- an adatom of Co on free-standing monolayer phosphorene: DFT-HSE06 (remark: the same atoms are lower as another defect; such sites, shapes and spins missed their lab check) Δz of Co above the outermost atomic plane (q = 0) 1.28 Å, Co Bader charge, charge state 0 0.39 e, total magnetic moment (spin only) in charge state -1 2 μ_B, dNN(Co–P), q = -1 2.30 Å, Co Bader charge, charge state -1 0.43 e